crystal	symmetry	expt.	functional	calculated bandgap energy [eV]
Hf2Ir	I4/mmm	-	DFT (PBEsol)	0.0
Ga3AlSb4	Amm2	-	hybrid DFT (HSE06)	0.9
NbIr2Cu	I4/mmm	-	PBEsol+DMFT	0.0
Ga4AlAs5	I-4	Al0.2Ga0.8As (alloy, F-43m): band gap 1.76 eV (film, low temperature, -400 mV bias, photocurrent onset)	hybrid DFT (HSE06)	1.7